Formula  Symmetry  System  Functional  Mean atomic volume [A^3/atom]
Cs<sub>2</sub>O<sub>8</sub>IBr  I-4m2  +0.5% biaxial strain parallel to (001)  r²SCAN+D3(BJ)-ATM  21.0
Cs2SnBr2Cl2I2  Fmmm  -  DFT (r2SCAN)  38.7